First-principles data

[PBE0-D3(BJ)/SMD//B3LYP-D4] splitting of SiF3–CH3 (a cluster mimicking low-k organosilica) at the Si–C bond by F⁻ in water, plus 6 explicit H2O, etchant conc. 1 M, proceeding associatively (remark: this method missed its lab check; the change with temperature is unreliable): lg(k/s⁻¹) per bond from Eyring theory at 80 °C and c(etchant) = 1 mol/L = -6.0
[PBEsol] Rh in Fm-3m, palladium atoms randomly occupying rhodium lattice sites, N_defects/N_sites = 5.8/100: N(EF) = 1.3 states/(eV atom)
[HSE06] tetragonal GeO2, aluminum–vacancy defect pair (Al_Ge–V_O), charge 0, spin 1/2, about C2v symmetry, nucleus: Ge with 6 O at 1.86 to 1.93 Å, 3.41 Å from the atom with the most spin (remark: this charge is never the stable one): ⁷³Ge quadrupolar coupling constant = 13.8 MHz, η = 0.04, atomic spin population (Voronoi partitioning) = 0.020 electrons, l = 0 projected spin population in the atom's PAW sphere = 0.011 electrons, p-projected spin magnetization within the atom's PAW sphere = 0.011 electrons, d-projected spin magnetization within the atom's PAW sphere = 0.003 electrons
[r2SCAN] C on O's site near the interface of amorphous SiO2 on amorphous InGaZnO4, 1.7 Å into the amorphous InGaZnO4 from interface 1 (remark: one site in one model; one charge is only metastable; the glass itself may hold the carrier; includes a wider rearrangement of the stack; the same calculation in HSE06 missed its lab check): ε(+2/+1) − E_VBM, a-InGaZnO4 = 2.09 eV, ε(+2/-1) − E_VBM, a-InGaZnO4 = 2.11 eV